| compound | space group | case | method | remark | result |
|---|---|---|---|---|---|
| orthorhombic PuAgKTe3 | Cmcm, #63 | - | r2SCAN+rVV10 | - | electron effective mass for density of states calculations 11 m_e; conduction-band effective DOS at 300 K 8.8e+20 cm^-3; separation between the lowest conduction band and the next one of the same spin 0.00 eV; effective mass (holes) 1.9 m_e; hole DOS effective mass 4.1 m_e; N_v at 300 K 2.1e+20 cm^-3 |
| tetragonal Pt5ZrSb | P4/mmm, #123 | 121Sb Mössbauer spectrum | r2SCAN | - | δ(Sb) relative to InSb 1.85 mm/s; quadrupolar coupling constant at the Sb nucleus 0.39 mm/s; electric field gradient V_zz at Sb -0.89 ×10²¹ V/m²; η_Q(Sb) 0.00 |
| Ca2Co2Sn2C | C2/m | - | r2SCAN | - | average volume per atom 19 Å3/atom |
| rhombohedral Zn2Au4AgMg | R-3m, #166 | - | r2SCAN | - | DOS at E_F 0.25 per eV per atom |
| CuAgGa | C2/m | - | r2SCAN | - | width of the photon-energy range with hyperbolic dispersion 0.00 eV; avg. Im ε_inter for λ from 800 to 2500 nm 39 |
| V2O3 | P1 | - | r2SCAN+U | - | elastic stiffness constant C45 -8.4 GPa; elastic stiffness constant C46 -3.5 GPa; elastic stiffness constant C56 -2.8 GPa |
| monoclinic Er2HoLi3Te6 | C2/m, #12 | - | HSE06 | 4f levels left out | calculated direct gap E_g^dir 2.27 eV; calculated E_g^SOC 1.27 eV; calculated direct band gap with SOC 2.15 eV |
| rhombohedral VTlF2 | R-3m, #166 | - | r2SCAN+U+rVV10 | - | maximum spin moment within an atomic sphere 2.28 Bohr magnetons |